formula  symmetry  functional  calculated lowest direct bandgap [eV]
rubidium radium fluoride Rb2RaF4  Pbam  HSE06 hybrid DFT  7.34